An O atom (bonded to 3 Ga; 3.25 Å from the defect) at interstitial H (charge -1; as a hydroxyl; nearest metals Ga at 2.4 Å, Ga at 2.4 Å, Ga at 2.5 Å, Ga at 2.8 Å and Ga at 3.2 Å) in a-Ga2O3 was studied in r2SCAN (remark: not checked against measurements; a learned potential made the glass; metals trap two of the electrons, and in HSE06 such forms are almost never as stable as charge +1; includes a lasting rearrangement of the glass; without the cell's charged background, about 0.2 eV higher per unit of positive charge; with the core hole its sign may differ), where its O 1s binding energy shift in the initial-state approximation, relative to the O mean in the pristine film equals 0.30 eV and its initial-state O 1s core-level shift (CLS) from the same atom's binding energy in the pristine structure equals -0.01 eV.